Simulation summary

Q: What does r2SCAN give for Na4NpS5 in I4/m?
A: The sizes of spin moments (with spin-orbit coupling, Np) is 1.48 μB.

Task: estimate the r2SCAN+rVV10 result for monoclinic KAsSe₂ in Cc.
Answer: gap slope with pressure -77.7 meV/GPa, theoretical gap slope with log volume 1.09 eV and hydrostatic bulk modulus 14.1 GPa

Task: estimate the r2SCAN result for rhombohedral Ac₆PuO₁₂ in R3̄.
Answer: magnetisation 0.067 T

Task: estimate the r2SCAN result for MgAlO(PO4) in P21/c.
Answer: mean electron mass 0.50 electron masses

Q: What does r2SCAN+rVV10 give for tetragonal BaAgTe₂Se₄ in I4̄2m?
A: The mean Bader charge (Ag) is 0.32 e, the mean Bader charge (Ba) is 1.49 e, the mean Bader charge (Te) is 0.38 e and the mean Bader charge (Se) is -0.64 e.

Q: What does r2SCAN give for Sc3RhIn3Si2 in P-62m?
A: The states at the Fermi level is 0.30 per eV per atom.

Q: What does r2SCAN give for cubic LiCo₂Ge in Fm3̄m?
A: The mean Bader charge (Li) is 0.82 e, the mean Bader charge (Co) is -0.29 e and the mean Bader charge (Ge) is -0.25 e.

Task: estimate the r2SCAN + spin-orbit coupling result for C7H2AgI3O2 in P21/c.
Answer: r2SCAN gap with the coupling 2.44 eV

Task: estimate the r2SCAN + spin-orbit coupling result for rhombohedral Sr₃Sc₂(SeO₃)₆ in R3̄c.
Answer: r2SCAN gap with the coupling 4.46 eV

Task: estimate the r2SCAN+U result for Pb2Ni(PO4)2 in P21/c.
Answer: mean electron mass 6.90 electron masses

Q: What does r2SCAN give for Ba2LaSbO6 in R-3?
A: The field gradient Vzz (O) is 6.15 ×10²¹ V/m², the field gradient's asymmetry (O) is 0.16, the quadrupole coupling size (O) is 3.81 MHz and the highest NQR line (O) is 1.14 MHz.

Q: What does r2SCAN give for rhombohedral Sc₄NiCu₂Ga in R3̄m?
A: The electrons per atom (filled shells, Ga 4s) is 1.3, the band centre from the Fermi level (filled shells, Ga 4s) is -6.63 eV, the electrons per atom (filled shells, Ga 4p) is 2.9 and the band centre from the Fermi level (filled shells, Ga 4p) is -2.31 eV.

Q: What does r2SCAN give for tetragonal LaNi₂GeP in I4mm?
A: The states at the Fermi level is 0.48 per eV per atom.

Task: estimate the r2SCAN result for orthorhombic ScMg₅In₆ in Immm.
Answer: absorption of a small sphere in water (400 to 700 nm) 9.8 μm²/μm³ and absorption of a small sphere in water (700 to 1350 nm) 2.8 μm²/μm³

Task: estimate the r2SCAN result for trigonal Hf₄Bi₂SbAs in P3̄m1.
Answer: electrons per atom (filled shells, As 4p) 3.7 and band centre from the Fermi level (filled shells, As 4p) -4.46 eV

Task: estimate the r2SCAN shifted to the HSE06 gap result for Cs2Pt(CN)4 in Imma.
Answer: refractive index at 589 nm (along a) 1.58, refractive index at 589 nm (along b) 1.77 and refractive index at 589 nm (along c) 1.77

Task: estimate the r2SCAN+U result for orthorhombic NiCoFeO₄ in Imma.
Answer: volume 9.8 Å³ per atom

Q: What does r2SCAN+rVV10 shifted to the HSE06 gap give for rhombohedral GaSiSe in R3̄m?
A: The refractive index at 589 nm (across c) is 3.14 and the refractive index at 589 nm (along c) is 3.20.

Task: estimate the HSE06 result for Ca4PuS5 in I4/mmm.
Answer: theoretical band gap 0.00 eV

Q: What does r2SCAN give for tetragonal LaY₄Pd₅ in P4/mmm?
A: The mean Bader basin volume (La) is 22.6 Å³, the mean Bader basin volume (Y) is 15.5 Å³ and the mean Bader basin volume (Pd) is 27.1 Å³.

Q: What does r2SCAN+U give for Ba2Cu2FeO6 in R-3m?
A: The theoretical band gap is 0.00 eV.

Task: estimate the r2SCAN result for monoclinic Fr₂Au₂Tl in C2/c.
Answer: states at the Fermi level 0.33 per eV per atom

Q: What does r2SCAN+rVV10 give for cubic ordered Ba₀.₂₅Sr₀.₇₅Te in Pm3̄m?
A: The electron density of states mass is 0.93 m_e, the effective density of conduction states at 300 K is 2.3e+19 per cm³, the distance to the next conduction band is 0.00 eV, the hole mass is 0.64 m_e, the hole density of states mass is 1.4 m_e and the effective density of valence states at 300 K is 4.2e+19 per cm³.

Q: What does r2SCAN give for orthorhombic Sr₃Pd₄Si₄ in Immm?
A: The resistivity times mean free path along worst axis is 44.6 ×10⁻¹⁶ Ω m².

Task: estimate the r2SCAN result for orthorhombic Mn₂Pd₅Au in Pbam.
Answer: states at the Fermi level 0.62 per eV per atom

Task: estimate the r2SCAN result for hexagonal ScZnGe in P6₃/mmc.
Answer: electrons per atom (filled shells, Ge 4p) 3.7 and band centre from the Fermi level (filled shells, Ge 4p) -3.12 eV

Task: estimate the r2SCAN result for rhombohedral Ca₃Pt₈Sb in R3m.
Answer: reflectance (450 nm) 53 %, reflectance (550 nm) 55 %, reflectance (633 nm) 55 % and reflectance (650 nm) 55 %

Task: estimate the r2SCAN result for cubic SrAg₃O₄ in Pm3̄n.
Answer: plasma frequency 2.93 eV, rms Fermi velocity 3.58 ×10⁵ m/s and resistivity times mean free path 21.0 ×10⁻¹⁶ Ω m²

Task: estimate the HSE06 result for monoclinic La₄Ge₂SeS in P2/m.
Answer: theoretical band gap 0.00 eV

Task: estimate the r2SCAN result for tetragonal Rh₂MoAl in P4/mmm.
Answer: energy of formation -0.65 eV per atom

Task: estimate the r2SCAN result for orthorhombic Fe₃Rh₂Pt₃ in Immm.
Answer: bulk modulus 220 GPa

Q: What does r2SCAN give for tetragonal CaNi₄Ge₆ in I4̄2m?
A: The unscreened plasma energy of free electrons is 3.70 eV, the least unscreened plasma energy over polarisations is 3.50 eV, the lowest plasmon is 16.84 eV, the sunlight absorbed by an opaque piece is 41 %, the daylight through a 10 nm film is 18 % and the width of hyperbolic range is 0.00 eV.